formula	space group	case	method	calculated band gap (+) or band overlap (−) with spin–orbit coupling [eV]
Cd<sub>2</sub>SiTe<sub>4</sub>	I-42m	temperature: 300, doping: 20	r²SCAN's bands with HSE06's correction to the gap (with spin-orbit coupling)	2.18
InAuZr	F-43m	temperature: 300, doping: 20	r²SCAN	0.45